Calculated properties

According to LDA, a free-standing 2D crystal of WMoO₆ (remark: doubtful) has an ionization energy of 9.0 eV.

At the r2SCAN level, InBNP (space group No. 160) (remark: doubtful: it includes the strain energy of another functional's geometry) shows a formation energy of -0.3 eV/atom.

According to r2SCAN, BiScAlN3 (space group P3m1) (remark: doubtful: the gap is so narrow that the bands may be inverted) has a hole effective mass (harmonic mean over directions) of 0.330 mₑ.

At the rev-vdW-DF2 level, Si₅C₃ (space group No. 6) (uniaxial strain ε = +1% along [100]) shows an electronic DOS in a window of about ±0.2 eV centered on the Fermi energy of 0.129 states/eV per atom, a strain energy of 1.178 meV atom⁻¹ and a uniaxial normal stress (compression negative) of 2.912 GPa.

According to PET-MAD-S 1.6 (machine-learned potential), GeSi₃O₈ (space group No. 71) (biaxially strained by +0.75% in the (001) plane) has a strain energy of 2.328 meV atom⁻¹ and a direction-averaged in-plane stress σip (positive for tension) of 5.935 GPa.

At the MACE-MPA-0 (machine-learned potential) level, WIrO₄ (space group No. 47) (uniaxial strain ε = +1% along [100]) (remark: doubtful: it relaxed to a cell whose proportions differ from the given one's by over 8%) shows a strain energy of 1.071 meV atom⁻¹ and a uniaxial normal stress (compression negative) of 2.961 GPa.

At the PBE level, Ti₇Cu₃Al₄ (space group No. 99) (biaxially strained by -1% in the (001) plane) shows a lattice parameter a of 2.788 angstrom, a c-axis lattice parameter of 27.55 angstrom, a D_calc of 4.914 g/cm^3, an average nearest-neighbor distance of 2.747 angstrom, a shortest Al nearest-neighbour distance of 2.788 angstrom and a longest Al–neighbour distance in the first coordination sphere of 2.868 angstrom.

At the optB88-vdW level, a sheet of Y2OSe2 (remark: doubtful: the gap is so narrow that the bands may be crossed or inverted) shows a computed VBM–CBM gap of 0.1 eV.